Computed values

According to transition-state theory on RPBE-D3(0) on r2SCAN+rVV10 geometries, one He atom on free-standing graphene with a Stone-Wales defect (remark: not checked against measurements; rough, by a factor of ten or more; no tunnelling) has a decadic logarithm of the sheet penetration rate (s⁻¹ per opening, from free gas at 1 bar, 25 °C) of -88.8 and a decadic logarithm of the sheet penetration rate (s⁻¹ per opening, from free gas at 1 bar, 400 °C) of -35.7.

At the transition-state theory on rev-vdW-DF2 on r2SCAN+rVV10 geometries level, one O2 molecule on freestanding N-doped porous graphene (pore of one missing six-atom ring, 6 substitutional N atoms at the rim) (remark: not checked against measurements; rough, by a factor of ten or more; no tunnelling) shows a decadic logarithm of the sheet penetration rate (s⁻¹ per opening, from free gas at 1 bar, 25 °C) of 2.0 and a decadic logarithm of the sheet penetration rate (s⁻¹ per opening, from free gas at 1 bar, 400 °C) of 3.9.

According to transition-state theory on HSE06-D3(BJ) on r2SCAN+rVV10 geometries, a single Ne atom on free-standing nanoporous graphene (one hexagon of six C atoms removed, 6 pore-edge atoms substituted by N) (remark: not checked against measurements; rough, by a factor of ten or more; no tunnelling) has a decadic logarithm of the sheet penetration rate (s⁻¹ per opening, from free gas at 1 bar, 25 °C) of 4.6 and a decadic logarithm of the sheet penetration rate (s⁻¹ per opening, from free gas at 1 bar, 400 °C) of 5.8.

According to transition-state theory on RPBE-D3(0) on r2SCAN+rVV10 geometries, one H2 molecule on free-standing monolayer h-BN with a four-atom hole (one N and its three neighbours) whose 6 rim atoms each carry one H (remark: not checked against measurements; rough, by a factor of ten or more; no tunnelling) has a decadic logarithm of the sheet penetration rate (s⁻¹ per opening, from free gas at 1 bar, 25 °C) of -0.5 and a decadic logarithm of the sheet penetration rate (s⁻¹ per opening, from free gas at 1 bar, 400 °C) of 4.0.

At the transition-state theory on RPBE-D3(0) on r2SCAN+rVV10 geometries level, one Ar atom on free-standing graphene with a ten-atom hole (two fused rings) whose 8 rim atoms each carry one H (remark: not checked against measurements; rough, by a factor of ten or more; no tunnelling) shows a decadic logarithm of the sheet penetration rate (s⁻¹ per opening, from free gas at 1 bar, 25 °C) of 5.7 and a decadic logarithm of the sheet penetration rate (s⁻¹ per opening, from free gas at 1 bar, 400 °C) of 6.2.